Computed values

Compound; System; Method; Remark; Result
H atom in an interstitial position near the boundary between monoclinic ZrO2(001) and amorphous SiO2; 4.7 Å into the monoclinic ZrO2 from interface 1, bonded to 1 O at charge +1, bonded to 3 Zr at charge -1, Fermi level at the VBM of monoclinic ZrO2, against H2 molecules; HSE06; "one site in one model; not checked against measurements"; "formation energy (charge +1) -2.72 eV; formation energy (charge -1) 5.23 eV"
PF2 adsorbed on the Co(0001) surface; -; optB88-vdW//rev-vdW-DF2; the same calculation in rev-vdW-DF2 missed its lab check; formation energy (against HF(g), PH3(g) and H2(g)) -2.37 eV
one added water molecule (whole or as two hydroxyls) in amorphous In-Zn oxide (In:Zn = 1:2); at a site beside a void where it rests at charge 0 as two hydroxyls, with O bonded to In at 2.12 Å, In at 2.20 Å, and O bonded to Zn at 1.99 Å, In at 2.25 Å, In at 2.33 Å, Fermi level at the conduction band minimum, against water vapour; HSE06 (relaxed in HSE06); "a learned potential made the glass; not checked against measurements, and a related check on crystals missed; without dispersion; one site in one model"; formation energy (charge 0) -0.30 eV
CHCHCHCHCH adsorbed on Rh(111) precovered with 3.0 I per nm²; 1.01 nm² cell; rev-vdW-DF2; this method missed its lab check on clean surfaces; "formation energy (against CH4(g) and H2(g)) 4.25 eV; change in adsorption energy from the clean surface (positive if weaker) 0.29 eV"
SiI3 on Si-terminated NiSi2(111); -; RPBE//rev-vdW-DF2; "the same calculation in rev-vdW-DF2 missed its lab check; some starts fell apart, so it may be short-lived"; formation energy (against HI(g), SiH4(g) and H2(g)) -2.12 eV
TaCp adsorbed on Si-terminated TaSi2(10-12); -; RPBE//rev-vdW-DF2; the same calculation in rev-vdW-DF2 missed its lab check; formation energy (against Ta(s), CH4(g) and H2(g)) 4.71 eV
nitrogen substituting for oxygen in amorphous gallium zinc oxide with Ga:Zn = 5:1; at an O site originally bonded to Ga at 1.87 Å, Ga at 1.93 Å, Ga at 1.95 Å, Fermi level at the conduction band minimum, against ½N2 and ½O2; r2SCAN; "a learned potential made the glass; not checked against measurements, and a related check on crystals missed; one site in one model"; "formation energy (charge +1) 5.89 eV; formation energy (charge -1) 3.57 eV"
O_i in a-Ga2O3; at a site where it rests at charge 0 as a peroxide ion, with O bonded to Ga at 1.86 Å, Ga at 2.16 Å, and O bonded to Ga at 1.90 Å, Ga at 2.16 Å, Fermi level at the conduction band minimum, against ½O2; HSE06; "a learned potential made the glass; not checked against measurements, and a related check on crystals missed; a single hole may be bound too weakly; one site in one model"; formation energy (charge -1) 0.21 eV
Al(CH3CH(CH2)CH3)3I on Al/Sc-terminated Al3Sc(111); -; optB88-vdW//rev-vdW-DF2; "the same calculation in rev-vdW-DF2 missed its lab check; an adsorbate has partly split"; formation energy (against Al(s), CH4(g), HI(g) and H2(g)) 4.25 eV
CCCHCHCC on the Al/Ir-terminated (110) surface of IrAl; -; optB88-vdW//rev-vdW-DF2; the same calculation in rev-vdW-DF2 missed its lab check; formation energy (against CH4(g) and H2(g)) 8.56 eV
N on O's site in amorphous In-Ga-Zn oxide (In:Ga:Zn = 2:1:3); at an O site originally bonded to Ga at 1.86 Å, Zn at 1.99 Å, Zn at 2.07 Å, In at 2.24 Å, Fermi level at the conduction band minimum, against ½N2 and ½O2; DD-PBE0; "a learned potential made the glass; not checked against measurements, and a related check on crystals missed; one site in one model"; "formation energy (charge +1) 6.16 eV; formation energy (charge -1) 3.03 eV"
peroxide center from intrinsic hole trapping (q = +2) in amorphous indium-gallium-zinc oxide with a metal atom ratio of 2:1:1; on atoms within a few Å of an O site at the top of the valence band, originally bonded to Zn at 1.92 Å, Zn at 1.98 Å, Zn at 2.09 Å, In at 2.13 Å, Fermi level at the conduction band minimum, against the perfect film; DD-PBE0; "a learned potential made the glass; not checked against measurements, and a related check on crystals missed; one site in one model"; formation energy (charge +2) 3.78 eV